Compound; Symmetry; System; Theory; Remark; Result
(10-10) surface of AlN with one NH₂ group bound to each outermost aluminum atom and one hydrogen atom to each outermost nitrogen atom; -; "surface N atom (bonded to H and Al, and to Al of the adsorbate; accepting an H bond from N; 0.2 Å below the adsorbate-free surface's top heavy atom) beside the adsorbed product of the step N-H* + N-AlEt2* → (N)2AlEt* + C2H6 (earlier: AlEt3 monomer binds at N-H and loses Et as C2H6), coverage 1.08 per nm²"; r²SCAN+rVV10; the product may have lower forms; "bond length N-H 1.02 Å; bond length N-Al 1.85 Å; bond length N-Al (to the adsorbate) 1.91 Å; hydrogen-bond length from H to its acceptor (accepted from N) 1.93 Å"
amorphous Si₃N₄ with NH₂ and NH surface densities of 4.3 and 4.3 nm⁻², respectively; -; "N atom (bonded to H and 2 C, and to Si of the surface; donating an H bond to N) of intact adsorbed HNMe2, coverage 0.86 per nm²"; r²SCAN+rVV10; "one small patch, and a learned potential made the glass; the surface is metastable, as it has a lower form"; "bond length N-H 1.03 Å; bond length N-C 1.47 Å; bond length N-Si (to the surface) 2.12 Å; hydrogen-bond length from H to its acceptor (donated to N) 1.99 Å; height above the adsorbate-free surface's top heavy atom 0.0 Å"
Ru(0001) surface with a 1/4 ML p(2×2) oxygen adlayer in hcp hollow sites; -; "N atom (bonded to 2 H and C, and to Ru of the surface; donating an H bond to O) of intact adsorbed aniline, coverage 0.99 per nm²"; r²SCAN+rVV10; -; "bond length N-H 1.02 Å; bond length N-C 1.43 Å; bond length N-Ru (to the surface) 2.23 Å; hydrogen-bond length from H to its acceptor (donated to O) 2.29 Å; height above the adsorbate-free surface's top heavy atom 1.0 Å"
(101) face of alpha-cristobalite SiO₂ carrying 4.9 hydroxyls per square nanometre as single silanols; -; "N atom (in C11H24N3Zr; bonded to H, 2 C and Zr; donating an H bond to O) of reacted ZrCp(NMe2)3 (turned into C11H24N3Zr (with H from the slab, on O)), coverage 0.61 per nm²"; r²SCAN+rVV10; other products may be lower; "bond length N-H 1.02 Å; shortest bond length N-C 1.47 Å; longest bond length N-C 1.48 Å; bond length N-Zr 2.50 Å; hydrogen-bond length from H to its acceptor (donated to O) 2.22 Å; height above the adsorbate-free surface's top heavy atom 1.6 Å"
hydroxylated m-HfO₂(-111) with terminal and bridging OH coverages of 2.3 and 2.3 nm⁻²; -; "N atom (bonded to H and 2 C; donating an H bond to O) of intact adsorbed pyrrole, coverage 0.76 per nm²"; r²SCAN+rVV10; -; "bond length N-H 1.03 Å; shortest bond length N-C 1.35 Å; longest bond length N-C 1.38 Å; hydrogen-bond length from H to its acceptor (donated to O) 1.79 Å; height above the adsorbate-free surface's top heavy atom 1.2 Å"
amorphous Al₂O₃ with 7.2 OH groups/nm²; -; N atom (bonded to H and 2 C, and to Al of the surface) of intact adsorbed HNMe2, coverage 0.90 per nm²; r²SCAN+rVV10; "one small patch, and a learned potential made the glass; the surface is metastable, as it has a lower form"; "bond length N-H 1.02 Å; bond length N-C 1.48 Å; bond length N-Al (to the surface) 2.06 Å; height above the adsorbate-free surface's top heavy atom 0.1 Å"
Si(100)-(2×1), with one NH2 and one H on each dimer, and every NH2 on the same side of the row; -; "surface N atom (bonded to 2 H and Si, and to Hf of the adsorbate; level with the adsorbate-free surface's top heavy atom; one of 2 alike) beside intact adsorbed HfCl4, coverage 0.85 per nm²"; r²SCAN+rVV10; -; "bond length N-H 1.02 Å; bond length N-Si 1.80 Å; bond length N-Hf (to the adsorbate) 2.41 Å"
clean (111) surface of rhodium; -; N atom (bonded to H, C and N, and to Rh of the surface) of intact adsorbed benzotriazole, coverage 1.01 per nm²; r²SCAN+rVV10; -; "bond length N-H 1.02 Å; bond length N-C 1.42 Å; bond length N-N 1.50 Å; bond length N-Rh (to the surface) 2.22 Å; height above the adsorbate-free surface's top heavy atom 2.0 Å"
2H-WSe₂; P6₃/mmc; complex formed by N substituting for Se and H at an interstitial site (N_Se–Hᵢ), 2H polytype, at the measured lattice, charge 0, C3v symmetry; RPBE; -; bond length N-H (at the defect) 1.021 Å
bare, unpassivated (100) TiN; -; N atom (bonded to 2 H and C, and to Ti of the surface) of intact adsorbed BuNH2, coverage 0.86 per nm²; r²SCAN+rVV10; -; "bond length N-H 1.02 Å; bond length N-C 1.48 Å; bond length N-Ti (to the surface) 2.31 Å; height above the adsorbate-free surface's top heavy atom 2.2 Å"